| Compound | Space group | Case | measured | Theory | Remark | Result |
|---|---|---|---|---|---|---|
| Hf3Zr3Fe8In2 | Cm | - | - | hybrid DFT (HSE06) | - | energy of formation 0.28 eV per atom |
| rhombohedral YSc2Pd4In(10-10) surface | R-3m | thickness t = 4.0 Å | - | DFT-PBEsol | - | density of states within about 0.2 eV of the Fermi level 0.763 states/eV per atom |
| cubic TiRhCuSn | F-43m | titanium-site zirconium (Zr_Ti), on 1 of 8 sublattice sites | - | DFT-PBEsol | - | substitution energy -0.27 eV |
| rhombohedral NbCo3(0001) surface | R-3m | thickness t = 8.2 Å | - | DFT (r2SCAN) | - | density of states within about 0.2 eV of the Fermi level 0.785 states/eV per atom; spin polarisation near the Fermi level -38.71 %; largest spin moment on one atom 1.438 μB |
| tetragonal Li4Sr4BiSb3 | I4mm | - | - | DFT (r2SCAN) | - | hole mass (harmonic mean over directions) 0.284 m_e; shear modulus (Hill average) 25.18 GPa; Young's modulus (Hill average) 60.79 GPa; energy of mixing from LiSrBi and LiSrSb in the P4/nmm structure 1.226 meV/atom; Poisson's ratio (Hill average) 0.207; longitudinal speed of sound in a polycrystal 3.822 km/s |
| tetragonal CaNi4Sb2(100) surface | P42/mnm | thickness t = 3.8 Å | - | hybrid DFT (HSE06) | - | calculated band gap 0.00 eV |
| RuRh2Pt6 | C2/m | neutral Ru-on-Rh antisite, 36-atom cell, from the pure elements | - | r2SCAN+D3(BJ)-ATM+SOC | doubtful: it includes the strain energy of another functional's geometry | defect formation energy 0.09 eV |
| PdAg3 | - | (100)-cut slab, thickness ≈ 12 Å, indexed as {0001} in the underlying hexagonal cell, Zn substituted for the outermost Ag | - | DFT-PBEsol | - | mean distance to the nearest neighbour 2.685 Å; height between the outermost atoms 9.099 Å; distance from a replaced site to the nearest atom of the rest of the film 2.582 Å |
| orthorhombic Ir4Ag2Rh | Cmcm | - | - | DFT (r2SCAN) | - | volume 15.0 Å³ per atom |
| SbVO4 | I41md | - | - | DFT (r2SCAN) | - | largest spin moment on one atom 1.621 μB |
| tetragonal ScCuOS(100) surface | P4/nmm | thickness t = 3.6 Å | - | DFT (LDA) | - | electron affinity 3.49 eV |
| rhombohedral Y8GaGe3Te4 | R-3m | neutral tellurium-on-yttrium antisite defect (Te_Y) (next to 3 Ge and 3 Te), 32-atom supercell, elemental reference states | - | DFT (LDA) | doubtful: it includes the strain energy of another functional's geometry | defect formation energy 2.41 eV |
| ZnMoO4 | C2/c | - | ZnMoO4 (wolframite, P2/c): band gap = 3.22 eV | hybrid DFT (HSE06) | - | calculated band gap 3.95 eV |
| trigonal GaAl5As4Sb2 | P3m1 | neutral missing arsenic atom (v_As) (site 3 of 4), cell size N_atoms = 48 | - | SCAN+rVV10 | doubtful: the moment doesn't fit the electron count, so bands are partly filled on this k-mesh | net spin moment of the cell 0.777 μB; largest spin moment on one atom 0.056 μB |
| monoclinic Ti2IrO5 | C2/m | - | - | vdW-DF2 | doubtful: it includes the strain energy of another functional's geometry | energy of formation -2.39 eV per atom |
| orthorhombic MnIr5(010) surface | Cmmm | thickness t = 22.7 Å | - | DFT (LDA) | - | density of states within about 0.2 eV of the Fermi level 0.967 states/eV per atom; spin polarisation near the Fermi level 18.56 %; largest spin moment on one atom 1.984 μB |
| orthorhombic YZn4Ga2(110) surface | Cmmm | thickness t = 7.7 Å | - | DFT (r2SCAN) | - | surface energy 1.18 J/m² |
| Sc3Se | Cmcm | (001) surface, 4.2 Å film | - | DFT (LDA) | - | density of states within about 0.2 eV of the Fermi level 1.716 states/eV per atom |
| trigonal Ba3CaFe2O9 | P-3m1 | iron-site copper (Cu_Fe), on 1 of 6 sublattice sites | - | DFT (r2SCAN) | - | lattice constant a 5.682 Å; lattice constant c 7.056 Å; mean distance from the doped site to its 6 nearest neighbours 1.934 Å; change in volume per atom 0.243 % |
| hexagonal iridium monoboride | P63/mmc | boron-site aluminum (Al_B), on 1 of 16 sublattice sites | - | vdW-DF2 | - | density of states within about 0.4 eV of the Fermi level 0.165 states/eV per atom |
| monoclinic K2AgAuS2(010) surface | C2/m | thickness t = 9.5 Å | - | TASK | - | ionization potential 4.30 eV |
| trigonal K3Cl2I(11-20) surface | P-3m1 | thickness t = 11.4 Å | - | rVV10 | - | ionization potential 5.30 eV |
| Hf3V | Fm-3m | - | - | PET-OMat-S (machine-learned potential) | - | volume 20.3 Å³ per atom |
| rhombohedral Ti2CoCuAl4 | R-3m | neutral missing aluminum atom (v_Al) (8-fold site), cell size N_atoms = 32 | - | DFT (r2SCAN) | - | mean outward shift of the defect site's first shell of neighbours -0.315 Å; largest shift of a host atom 0.820 Å |